Calculated properties

Compound  Symmetry  Case  measured  Functional  Remark  Effective mass of electrons [m_0]
AgCdInSe3  Cc  -  -  r2SCAN meta-GGA  -  0.06
Zn3SbI3  Pm  -  -  r2SCAN meta-GGA  -  0.20
delafossite silver indium oxide  -  -1% biaxial strain parallel to (11-20)  -  DFT (PBEsol)  doubtful: the gap is so narrow that the bands may be inverted  0.31
NiGaF5  Immm  constrained to the ZnGaF5 lattice  -  DFT (PBEsol)  doubtful  4.20
B4N3P  Amm2  -  -  r2SCAN meta-GGA  -  0.34
Ca2SbI  P3m1  -  -  DFT (PBEsol)  -  0.66
MgSnSi2O7  C2  -  -  DFT (PBEsol)  -  0.44
Pb5CdSeTe5  P3m1  -2.4% biaxial strain in (0001), no Poisson relaxation  -  GLLB-SC  -  0.21
InSeO3F  P-1  -  -  MS-B86bl  -  0.78
hexagonal lanthanum(III) oxide  -  applied [1-100]–[0001] shear of +4.5%  -  DFT (PBEsol)  doubtful  1.36
C5H13O3P  P21/c  at 2 GPa  -  rMS-RPBEl  doubtful  3.17
arsenic(III) fluoride (AsF3)  P63/mmc  -  -  TASK  -  1.27
BaAgPS4  I-4  -  -  DFT (PBEsol)  doubtful: it relaxed to a cell whose proportions differ from the given one's by over 8%  2.04
Cs2NaLi2Br5  P1  P1 ordering  -  DFT (PBEsol)  -  0.35
tin(II) sulfide (SnS)  P21/m  -  SnS (orthorhombic, Pnma): electron mass 0.45 m_e (density-of-states)  HSE06 hybrid DFT  -  0.22
titanium nitride bromide (TiNBr)  R-3m  +1.5% biaxial strain in (0001), no Poisson relaxation  -  DFT-LDA  -  1.38